Calculations on a free-standing (010) film of 6 cation layers cut from polar orthorhombic (Pca21) HfO2 (polar axis c, at +3% biaxial strain, bare) with HSE06 on r²SCAN+rVV10 geometries (remark: not checked against measurements; it may have no barrier to the lower form; only metastable; the k-mesh can miss a band edge) yield an electron affinity E_vac − E_C (bulk E_C, avg. of both faces) of 2.82 eV.
Calculations on an isolated Na⁰–Ni⁰ atom pair (lowest state found, referenced to the free atoms) with scalar-relativistic ωB97M-V (remark: not checked against measurements) yield a two-body interaction energy at 0.45 Å separation of 823.0 eV, a two-body interaction energy at 0.5 Å separation of 599.6 eV, a two-body interaction energy at 0.6 Å separation of 340.5 eV, a two-body interaction energy at 0.7 Å separation of 206.6 eV, a two-body interaction energy at 0.8 Å separation of 128.0 eV and a two-body interaction energy at 0.9 Å separation of 78.45 eV.
Calculations on off-center O on W's site in W (Im-3m) with r2SCAN meta-GGA yield a relaxation volume V_rel calculated with a supercell of 216 lattice sites of -3.3 Å3, a shortest defect–W distance of 2.05 angstrom, an off-center displacement of the O defect atom of 1.28 angstrom and a Bader charge of the O defect atom of -1.24 e.
With LC-ωPBE-D3(BJ)/SMD//B3LYP-D4, we obtain for the In-N bond-breaking step in wet etching of InN (modeled by the In(OH)₂(H₂O)-NHIn(OH)₂(H₂O) cluster) by liquid water (model with 3 extra explicit waters, bond hydrolysis in pure water) (remark: this method missed its lab check; the metal has fewer neighbors than in many solids, so may react far more easily than its film; the metal may hold too few waters; ωB97M-V's barriers on metals are below measured ones; forms with a further bridge, which can be much lower, were left out) an activation free energy at 25 °C (largest rise from the reactants or any earlier minimum) of 61.2 kJ mol⁻¹ and a lg(k/s⁻¹) per bond from Eyring theory in pure H2O at 25 °C of 2.1.
Calculations on a Si atom (bonded to O and 3 C) of intact adsorbed SiMe3(OMe) on pristine ruthenium (0001) substrate (adsorbed at a surface density of 0.99 × 10¹⁴ per cm²) with r²SCAN on r²SCAN+rVV10 geometries (remark: the hole is probably overscreened in this small cell) yield a Bader charge on core-ionised Si, counting the hole's positive charge of 2.20 e and a screening electrons gained by the adsorbate with the core hole (Bader count, which overstates charge transfer) of 0.39.
With PBEsol on HSE06 geometries, we obtain for a platinum–arsenic defect pair (Pt_{Si}–As_{Si}) in diamond cubic silicon (Fd3̄m, cubic) (charge 0, spin 1/2, about Cs symmetry, nucleus: Si with 1 Pt at 2.31 Å and 3 Si at 2.33 to 2.39 Å, 2.31 Å from the atom with the most spin) (remark: rough, as it's sensitive to the k-mesh; the isotropic part lacks core polarization) an A_iso(²⁹Si) of 6.55 MHz and a ²⁹Si anisotropic hyperfine parameter b (with A∥ = a + 2b) of 0.01 MHz.
Calculations on an O atom (neighbours Zn at 1.92 Å (which has 4 O), Zn at 1.97 Å (4 O), Zn at 2.13 Å (4 O), In at 2.17 Å (6 O)) in amorphous InGaZnO4 of low density (5.24 g/cm³) (defect-free, quenched sample 5) with r²SCAN ΔSCF (remark: not checked against measurements; a learned potential made the glass) yield an E_B(O 1s) − ⟨E_B(O 1s, defect-free film)⟩ of -0.42 eV.
Calculations on Co substituting for Al at the (211) twin boundary in θ-CuAl2 (areal solute density 2.71 atoms/nm²) with r2SCAN meta-GGA (remark: may include another fault beside the boundary; the functionals differ on the solute's moment) yield a local magnetic moment on the Co solute of 0.88 Bohr magnetons.
With HSE06 hybrid DFT, we obtain for substitutional antimony on the nitrogen site (Sb_{N}) in beta-silicon nitride (charge +1, spin 1/2, on the N site with 3 Si at a mean 1.74 Å, about Cs symmetry, nucleus: Sb with 3 Si at 2.41 to 2.61 Å and 2 N at 2.69 Å, part of the defect and with the most spin) (remark: this charge is never the stable one) a f component of the site's PAW-sphere spin magnetisation of 0.001 electrons.
Calculations on Ag solute at the Σ9(114)[11̄0] STGB in bcc Mo (area per solute atom of 0.84 nm²) with r2SCAN meta-GGA (remark: this method missed its lab check) yield a segregation energy at the preferred site with respect to the substitutional position in bulk Mo (negative = exothermic) of -1.36 eV.
Calculations on the gas-phase dissociative ionization e⁻ + GaMe(NH2)2 → GaMe(NH2) + NH2⁺ + 2 e⁻ with ωB97M-V//ωB97X-D3(BJ) (remark: not checked against measurements) yield a reaction threshold energy from thermochemistry at 0 K of 14.99 eV.
With HSE06 hybrid DFT, we obtain for substitutional tantalum on the aluminum site (Ta_{Al}) in ordered Ga₀.₁₂₅Al₀.₈₇₅N (Cm, monoclinic) (ordered-alloy cell, site 4b, N coordination number 4, mean interatomic distance to these N atoms 1.89 Å) (remark: a charge may not be stable) a minimum stable charge state of -1 e.
Calculations on acetic acid adsorbed on Si0.5Ge0.5(100)-(2×1), with one Cl on each dimer atom (adsorbed as the whole molecule, 0.82 per square nanometre) with ωB97M-V//r²SCAN+rVV10 (remark: not checked against measurements; one random arrangement of the alloy) yield an adsorption energy (negative if bound) of -0.54 eV.
With ωB97M-V//ωB97X-D3(BJ), we obtain for gaseous SeCl4 (name: selenium tetrachloride) (remark: not checked against measurements) an ionization energy without geometry relaxation of 10.36 eV, an AIE (cation is a loosely bound fragment complex) of 9.64 eV, an EA (vertical) of 2.01 eV and a negative-ion vertical detachment energy of 4.83 eV.
With rev-vdW-DF2, we obtain for CH₂CHCHN(CH₂)CH₂* → CH₂NCH₂* + CH₂CHCH* on Si-terminated NiSi₂(111) (remark: this method missed its lab check) an E_TS − E_IS, with the adsorbed reactant as initial state of 1.41 eV.
Calculations on tetrakis(dimethylamido)hafnium adsorbed on a full inhibitor layer of bis(dimethylamino)dimethylsilane (bound by SiMe2(NMe2)2 + 2 H* → SiC4H13N* + C2H7N; 2.0 per nm²) on amorphous WO₃ with 4.1 × 10¹⁴ OH/cm² (model of W native oxide) (1.46 nm² periodic slab model) with transition-state theory on HSE06-D3(BJ)//r²SCAN+rVV10 (remark: not checked against measurements; one patch of a glass that a learned potential made; other bonds change too; with estimated vibrations) yield an E_a(molecular desorption, 250 °C) in the Arrhenius rate law of 0.72 eV, a base-10 logarithm of the rate constant for desorption of the intact molecule in s⁻¹ at 150 °C of 10.5 and a base-10 logarithm of the rate constant for desorption of the intact molecule in s⁻¹ at 250 °C of 12.2.
Calculations on an isolated pair of neutral Si and Pb atoms (lowest electronic state found) with scalar-relativistic r²SCAN yield an energy difference ΔE between the second-lowest and lowest electronic configurations found at a separation of 0.25 Å of 0.50 eV, an energy difference ΔE between the second-lowest and lowest electronic configurations found at a separation of 0.3 Å of 0.15 eV, an energy difference ΔE between the second-lowest and lowest electronic configurations found at a separation of 0.35 Å of 0.19 eV, an energy difference ΔE between the second-lowest and lowest electronic configurations found at a separation of 0.4 Å of 0.31 eV, an energy difference ΔE between the second-lowest and lowest electronic configurations found at a separation of 0.45 Å of 0.33 eV and an energy difference ΔE between the second-lowest and lowest electronic configurations found at a separation of 0.5 Å of 0.36 eV.
Calculations on SiH₄ on the (111) face of fluorinated bixbyite Y₂O₃ with 9.3 F/nm² (adsorbed as the whole molecule, 0.52 per square nanometre) with ωB97M-V//r²SCAN+rVV10 (remark: not checked against measurements; one of several forms of this termination) yield an adsorption energy (negative if bound) of -0.39 eV.
With HSE06+rVV10 on r²SCAN+rVV10 geometries, we obtain for Pd adatom on freestanding perfect graphene, biaxially stretched by 6% (remark: not checked against measurements) a penetration barrier through the sheet from the landing site of 5.70 eV.
Calculations on a Si atom (in C2H7O3Si; bonded to 3 O, and to O of the surface) of the adsorbed product of the step O-Si(nPr)(OMe)2* + H2O → O-Si(OH)(OMe)2* + C3H8 (earlier: Si(nPr)(OMe)3 binds at O-H and loses OMe as MeOH) on (101)-oriented α-cristobalite SiO₂ with a single-silanol surface concentration of 4.9 × 10¹⁴ cm⁻² (adsorbed at a surface density of 0.61 × 10¹⁴ per cm²) with r²SCAN on r²SCAN+rVV10 geometries (remark: the product may have lower forms) yield a ground-state partial charge on Si from Bader analysis of 3.21 e, a Bader charge on core-ionised Si, counting the hole's positive charge of 3.45 e and a screening electrons gained by the adsorbate with the core hole (Bader count, which overstates charge transfer) of 0.22.
With rev-vdW-DF2, we obtain for O at a subsurface interstitial site of Pt(111) (areal oxygen concentration 2.1 nm⁻², lowest-energy configuration with the atom in the first 2.15 Å below the surface) an O height above the topmost atoms of the clean surface of -1.45 angstrom, a nearest O–Pt separation of 2.02 angstrom and a Bader net atomic charge Q(O) of -0.67 e.
With scalar-relativistic r²SCAN, we obtain for an isolated Zn⁰–Ge⁰ atom pair (lowest state found, V(r)/(Z_1Z_2e²/4πε_0r)) (remark: not checked against measurements) a V(r)/[Z₁Z₂e²/(4πε₀r)] at a separation of 1.2 Å of 0.00336, a V(r)/[Z₁Z₂e²/(4πε₀r)] at a separation of 1.3 Å of 0.00230, a V(r)/[Z₁Z₂e²/(4πε₀r)] at a separation of 1.4 Å of 0.00156, a V(r)/[Z₁Z₂e²/(4πε₀r)] at a separation of 1.5 Å of 0.00103, a V(r)/[Z₁Z₂e²/(4πε₀r)] at a separation of 1.6 Å of 0.000658 and a V(r)/[Z₁Z₂e²/(4πε₀r)] at a separation of 1.8 Å of 0.000194.
With r²SCAN ΔSCF, we obtain for a hydrogen interstitial (Hᵢ) in rutile stannic oxide (P4₂/mnm, tetragonal) (charge +1, atom: Sn with 6 O at 2.02 to 2.21 Å, 2.6 Å from the defect) (remark: such values missed their lab check, which had only other elements) a ΔE_B(Sn 3d) relative to the perfect crystal of 0.62 eV, an initial-state term of ΔE_B(Sn 3d) (defective minus perfect crystal) of 0.63 eV and a screening contribution to the Sn 3d binding-energy shift with respect to the pristine crystal of -0.01 eV.
Calculations on interstitial Ta in 2H-MoSe2 (P63/mmc) with DD-RSH-CAM yield a nearest-neighbour Ta–Se distance, charge state +3 of 2.58 angstrom, a nearest-neighbour Ta–Se distance, charge state +2 of 2.60 angstrom and a nearest-neighbour Ta–Se distance, charge state -1 of 2.35 angstrom.
With r²SCAN+rVV10, we obtain for the etch step H(g) → H (on its neighbour Ge), with the surface's Ge-Ge parted (the first reaction of H• near the Ge-Ge back bond of (*Ge)2GeCl2; once the site has reacted with 1 Cl2) on Ge(100)-(2×1), with one Cl on each dimer atom (1.28 nm² cell) (remark: includes the strain of a crowded layer) a zero-point vibrational energy correction to the adsorption energy before reaction of 0.03 eV and a ZPVE correction to ΔE_rxn (product relative to separated reactants) of 0.18 eV.
Calculations on an extra Ba atom in amorphous InGaZnO4 (charge +2, mean over cells) with r2SCAN meta-GGA (remark: a learned potential made the glass) yield a Bader charge of Ba at the transition state of migration of 1.57 e, a net spin moment at the transition state of migration of 0 Bohr magnetons, a minimum Ba–neighbour separation at the saddle point of the migration path of 2.43 angstrom and an E_strain(TS) of the amorphous host, migration of 5.97 eV.
Calculations on Ti(N(CH3)2)3 adsorbed on Si-terminated TiSi(210) (axes b < c < a) with rev-vdW-DF2 yield a q_Bader(ads) of 0.00 e, an adsorption-induced work function change at a coverage of one adsorbate per 1.95 nm² of -0.87 eV and a highest harmonic vibrational frequency of the adsorbate of 3031 cm-1.
With rev-vdW-DF2, we obtain for SiCl* dissociation to Cl* and Si* on the Rh(211) surface (remark: not checked against measurements) a reaction energy relative to isolated adsorbed species, without coadsorbate interactions of -0.41 eV.
With ωB97M-V//ωB97X-D3(BJ), we obtain for the gas-phase dissociation RuCpCl(CO)2⁻ → RuCp(CO)2 + Cl⁻ (remark: not checked against measurements) a 0 K dissociation energy of 0.87 eV.
Calculations on a phosphorus–nitrogen defect pair (P_{C}–N_{C}) in 4H-silicon carbide (4H polytype, charge +1, spin 1/2, on the hexagonal site of C and the hexagonal site of C, about C1 symmetry, nucleus: Si with 3 C at 1.87 to 1.89 Å and 1 N at 1.90 Å, 2.74 Å from the atom with the most spin) with DD-PBE0 on HSE06 geometries (remark: sensitive to the k-mesh; the isotropic part lacks core polarization) yield an A_iso(²⁹Si) of 2.06 MHz and a ²⁹Si anisotropic hyperfine parameter b (with A∥ = a + 2b) of -5.47 MHz.
Calculations on gaseous Ga2(NiPr2)2H4 in the saturated vapor over solid Ga2(NiPr2)2H4 (molecular crystal, space group C2/c, 2 formula units per primitive cell, hypothetical packing copied from the Al analogue) with r²SCAN-D4//rev-vdW-DF2 (remark: the same calculation in rev-vdW-DF2 missed its lab check on differences between like compounds; melting and decomposition are ignored; this method overstates metal-organics' vapor pressures, on average over tenfold; a very soft mode may overstate the entropy and pressure) yield a vapour-phase mole fraction at the temperature where the vapour pressure reaches 1 Torr of 0.99.
With ωB97M-V//ωB97X-D3(BJ), we obtain for the gas-phase dissociation CuCl(C2Me2)⁻ → Cu(C2Me2) + Cl⁻ (C2Me2: 2-butyne) (remark: not checked against measurements) a 0 K dissociation energy of 1.94 eV.